Computed values

1. Cu2TeI6 in R-3: r2SCAN+D3(BJ) (remark: doubtful) orientationally averaged effective hole mass (harmonic average) 0.651 m0
2. strontium iridium hydride (Sr₂IrH₅) in I4mm: r2SCAN orientationally averaged effective hole mass (harmonic average) 1.122 m0
3. TlInH2S2 in P-1: SOGGA orientationally averaged effective hole mass (harmonic average) 1.670 m0
4. LaGaSeS in Pm: PBEsol orientationally averaged effective hole mass (harmonic average) 0.370 m0, shear modulus (VRH average) 39.01 GPa, Young's modulus (Voigt–Reuss–Hill average) 98.22 GPa, ν_VRH 0.259, polycrystalline longitudinal sound velocity 4.550 km/s
5. ordered In₀.₃₇₅Al₀.₆₂₅P₀.₇₅As₀.₂₅ in R3m: r2SCAN orientationally averaged effective hole mass (harmonic average) 0.316 m0
6. TiSi₅C₆ in P3m1: mTASK orientationally averaged effective hole mass (harmonic average) 0.793 m0
7. Ag3AsS4 in I-42m: r2SCAN+D4+SOC (remark: doubtful) orientationally averaged effective hole mass (harmonic average) 0.891 m0
8. Zn2Cd3Te5 in I-4m2: TASK orientationally averaged effective hole mass (harmonic average) 0.281 m0
9. ordered Zn₀.₂Cd₀.₈Se₀.₂Te₀.₈ in Imm2: AM05 orientationally averaged effective hole mass (harmonic average) 0.169 m0
10. barium gallium oxide (Ba₂Ga₂O₅) in Imma: HSE06 (remark: doubtful) orientationally averaged effective hole mass (harmonic average) 1.319 m0
11. MgIn2ZrN4 in I-42m: PBEsol orientationally averaged effective hole mass (harmonic average) 2.268 m0, shear modulus (VRH average) 47.36 GPa, Young's modulus (Voigt–Reuss–Hill average) 127.1 GPa, single-crystal elastic constant C11 169.2 GPa, single-crystal elastic constant C12 117.6 GPa
12. MgPb7SSe7 in P3m1: EV93 orientationally averaged effective hole mass (harmonic average) 0.301 m0
13. ordered Cs₀.₂₅Rb₀.₂₅Na₀.₅Br₀.₂₅Cl₀.₇₅ in Cm: PBEsol+U (remark: doubtful) orientationally averaged effective hole mass (harmonic average) 1.525 m0
14. strontium platinum oxide (SrPtO₃) in Cmcm: HSE06 (remark: doubtful) orientationally averaged effective hole mass (harmonic average) 1.875 m0
15. ordered Rb₀.₅Na₀.₅MgP in P4mm: PBEsol orientationally averaged effective hole mass (harmonic average) 0.701 m0, shear modulus (VRH average) 15.95 GPa, Young's modulus (Voigt–Reuss–Hill average) 39.60 GPa, single-crystal elastic constant C11 77.55 GPa, single-crystal elastic constant C12 6.99 GPa
16. ordered ZnS₀.₆Te₀.₂Se₀.₂ in P1: PBEsol orientationally averaged effective hole mass (harmonic average) 0.323 m0, shear modulus (VRH average) 30.91 GPa, Young's modulus (Voigt–Reuss–Hill average) 80.63 GPa, ω_max(Γ) of the simulation cell 318.1 cm-1, ΔH_mix relative to Zn₅S₃Se₂ (C2) and Zn₅S₃Te₂ (C2) 3.609 meV per atom, ν_VRH 0.304
17. Sr₆SSe₃Te₂ in C2/m: PBEsol orientationally averaged effective hole mass (harmonic average) 0.394 m0, shear modulus (VRH average) 26.78 GPa, Young's modulus (Voigt–Reuss–Hill average) 66.32 GPa, ν_VRH 0.238, polycrystalline longitudinal sound velocity 4.097 km/s
18. magnesium zirconium sulfide (Mg₂ZrS₄) in C2/m: optPBE-vdW orientationally averaged effective hole mass (harmonic average) 0.487 m0
19. La₃AsO₆ in R-3: PBEsol orientationally averaged effective hole mass (harmonic average) 2.597 m0, shear modulus (VRH average) 38.57 GPa, Young's modulus (Voigt–Reuss–Hill average) 104.7 GPa, single-crystal elastic constant C11 199.0 GPa, single-crystal elastic constant C12 93.22 GPa, single-crystal elastic constant C13 102.2 GPa
20. Ba2CaMgZn2Se6 in C2/m: LDA orientationally averaged effective hole mass (harmonic average) 0.407 m0
21. copper zinc iodide (Cu₂ZnI₄) in P-42m: revTPSS orientationally averaged effective hole mass (harmonic average) 0.620 m0
22. calcium palladium selenide (Ca₂PdSe) in R-3m: WC (remark: doubtful) orientationally averaged effective hole mass (harmonic average) 0.134 m0
23. manganese vanadium oxide (Mn₂VO₄) in C2/m: r2SCAN (remark: not the ground state) orientationally averaged effective hole mass (harmonic average) 1.229 m0, shear modulus (VRH average) 36.80 GPa, Young's modulus (Voigt–Reuss–Hill average) 102.3 GPa, maximum local spin moment 4.034 μ_B, ν_VRH 0.390, polycrystalline longitudinal sound velocity 6.784 km/s
24. yttrium indium gallium nitride (YIn₂GaN₄) in Pmm2: r2SCAN (remark: doubtful) orientationally averaged effective hole mass (harmonic average) 1.402 m0
25. Ag₂CdGeSe₂S₂ in C2: r2SCAN orientationally averaged effective hole mass (harmonic average) 0.292 m0, ω_max(Γ) of the simulation cell 360.3 cm-1, ΔH_mix relative to Ag₂CdGeS₄ (I-42m) and Ag₂CdGeSe₄ (I-42m) 0.645 meV per atom
26. Ba2Mg3O5 in Immm: r2SCAN orientationally averaged effective hole mass (harmonic average) 0.933 m0, ω_max(Γ) of the simulation cell 550.8 cm-1
27. RbKAuBi in P21/m: r2SCAN (remark: doubtful) orientationally averaged effective hole mass (harmonic average) 1.669 m0
28. GeSb₂S₄ in R-3m: r2SCAN (remark: doubtful) orientationally averaged effective hole mass (harmonic average) 0.606 m0
29. strontium cadmium iodide (Sr₂CdI₆) in C2/m: rVV10 orientationally averaged effective hole mass (harmonic average) 0.602 m0, shear modulus (VRH average) 6.13 GPa, Young's modulus (Voigt–Reuss–Hill average) 16.23 GPa, ν_VRH 0.324
30. Ge2BiInTe5 in Cm: LDA (remark: doubtful: the gap is so narrow that the bands may be inverted) orientationally averaged effective hole mass (harmonic average) 0.194 m0
31. ordered Al₀.₅In₀.₅OCl in Pmm2: vdW-DF3-opt1 orientationally averaged effective hole mass (harmonic average) 1.486 m0
32. vacancy-ordered double perovskite Cs2ZrBr6 in Fm-3m: LDA (remark: doubtful) orientationally averaged effective hole mass (harmonic average) 1.324 m0